gas-phase reaction Cu(Me-amd) → Cu + Me-amd, Me-amd: N,N'-dimethylacetamidinate / r²SCAN-D4//PBE0-D3(BJ) (remark: not checked against measurements) / ΔH_rxn at 298 K 248.1 kJ/mol
gas-phase reaction TaBr5 + H2S → TaBr4(SH) + HBr / ωB97M-V//PBE0-D3(BJ) (remark: not checked against measurements) / heat of reaction at 298 K (ΔH, negative if exothermic) 22.7 kJ/mol / reaction Gibbs energy, Δ_rG, at T = 298 K and p = 1 bar 22 kJ/mol / reaction Gibbs energy, Δ_rG, at T = 500 K and p = 1 bar 21 kJ/mol / reaction Gibbs energy, Δ_rG, at T = 700 K and p = 1 bar 19 kJ/mol
the gas-phase oxidative addition Pt(CH3)2(CO) + NH3 → PtH(CH3)2(NH2)(CO) / PBE0-D3(BJ)//ωB97X-D3(BJ) (remark: the same calculation in ωB97M-V missed its lab check on transition metals' reaction enthalpies; a species has a lower, rearranged form) / heat of reaction ΔH at 298 K 46.7 kJ/mol
gas-phase reaction WCl5 + SiH4 → WHCl4 + SiH3Cl / r²SCAN-D4//PBE0-D3(BJ) (remark: not checked against measurements; spin-orbit coupling is treated only roughly) / heat of reaction at 298 K (ΔH, negative if exothermic) 12.5 kJ/mol
gas-phase reaction Si5H12 + H2O → Si(SiH3)3(OH) + SiH4 / PBE0-D3(BJ) (remark: not checked against measurements) / heat of reaction at 298 K (ΔH, negative if exothermic) -28.6 kJ/mol / entropy of reaction at 298 K and 1 bar 10 J/(mol K)
homogeneous gas-phase protolytic reaction between GeCl₄ and HCOOH producing GeCl₃OCHO and HCl / CCSD(T)//ωB97X-D3(BJ) / heat of reaction ΔH at 298 K 26.4 kJ/mol
gas-phase reaction NH3 + cyclo[OSiH2OSiH2OSiH2OSiH2] → NH2SiH2OSiH2OSiH2OSiH2OH, second reactant: a molecular model of a siloxane ring of four Si; surface modeled: silica / r²SCAN-D4//ωB97X-D3(BJ) (remark: not checked against measurements) / heat of reaction ΔH at 298 K 38.5 kJ/mol
gas-phase reaction Ni(acac)2 + H2 → NiH(acac) + Hacac, acac: acetylacetonato / ωB97M-V//PBE0-D3(BJ) (remark: not checked against measurements; unsure, as CCSD(T) disagrees; spin-contaminated; a ground state's spin is unsure) / heat of reaction at 298 K (ΔH, negative if exothermic) 159.3 kJ/mol / reaction Gibbs energy, Δ_rG, at T = 298 K and p = 1 bar 126 kJ/mol / reaction Gibbs energy, Δ_rG, at T = 500 K and p = 1 bar 101 kJ/mol / reaction Gibbs energy, Δ_rG, at T = 700 K and p = 1 bar 78 kJ/mol
the gas-phase reaction MoOCl4 + SiH(OSiH3)3 → MoH(O)Cl3 + SiCl(OSiH3)3, second reactant: a molecular model of a hydride; surface modeled: silica / CCSD(T)//ωB97X-D3(BJ) (remark: not checked against measurements) / heat of reaction ΔH at 298 K -55.9 kJ/mol
gas-phase reaction HfCl4 + Si(O)(OSiH3)2 → Hf(OSiCl(OSiH3)2)Cl3, second reactant: a molecular model of a silanone, which is an Si=O; surface modeled: silica / ωB97M-V//ωB97X-D3(BJ) (remark: not checked against measurements) / heat of reaction ΔH at 298 K -295.7 kJ/mol / Gibbs free energy change for the reaction at 100 °C and 1 bar -230.9 kJ/mol / Gibbs free energy change for the reaction at 200 °C and 1 bar -213.0 kJ/mol / Gibbs free energy change for the reaction at 300 °C and 1 bar -195.3 kJ/mol / Gibbs free energy change for the reaction at 400 °C and 1 bar -177.7 kJ/mol
ligand redistribution Ir(CH₂CHCH₂)(CO)₃(g) + SiH₂Cl₂(g) → IrCl(CO)₃(g) + SiH₂ClCH₂CHCH₂(g) / PBE0-D3(BJ)//ωB97X-D3(BJ) (remark: not checked against measurements) / heat of reaction ΔH at 298 K 32.3 kJ/mol
the gas-phase reaction BH3 + NH3 → BH2(NH2) + H2 / CCSD(T)//PBE0-D3(BJ) (remark: not checked against measurements) / heat of reaction at 298 K (ΔH, negative if exothermic) -136.3 kJ/mol